DFT results

[r2SCAN on HSE06 geometries] baddeleyite-type hafnia, nearest-neighbor W(Hf)–Mg(Hf) pair, charge +1, spin 1/2, about C1 symmetry, nucleus: Hf with 7 O at 2.04 to 2.24 Å, 2.24 Å from the atom with the most spin (remark: this charge is never the stable one): Voronoi atomic spin population ρ = -0.012 electrons